Computed values

DD-RSH-CAM predicts that P on the O site in wurtzite zinc oxide (remark: this method missed its lab check on levels) has a full width at half maximum of the emission band at room temperature for hole capture at charge -1 of 0.51 eV.